DFT results

CoNb₃S₆ [#182], Zr on the Nb site (site 1 of 2), substitution level 1/12 by BEEF-vdW (remark: doubtful: a missing or small moment may come from starting with too little spin, or none) -> electronic density of states near the Fermi level (within about 0.4 eV) 0.501 states/eV per atom
MoNi₂(001) [#63], slab thickness = 6.2 Å by SevenNet-0 (machine-learned potential) -> surface energy σ 2.24 J/m2